{"formula": "baddeleyite-type HfO2", "case": "Ta–Zr complex (TaHf–ZrHf), charge -1, spin 1, about C1 symmetry, nucleus: Hf with 7 O at 2.06 to 2.24 Å, 4.04 Å from the atom with the most spin", "xc": "PBEsol on HSE06 geometries", "site spin magnetisation (Voronoi-cell integration) [electrons]": 0.015}
{"formula": "4H-SiC", "case": "Mo at the Si position (MoSi), 4H polytype, charge -1, spin 3/2, on the quasi-cubic site of Si, about Cs symmetry, nucleus: Si with 4 C at 1.85 to 1.92 Å, 3.12 Å from the atom with the most spin", "xc": "r2SCAN on HSE06 geometries", "site spin magnetisation (Voronoi-cell integration) [electrons]": 0.057}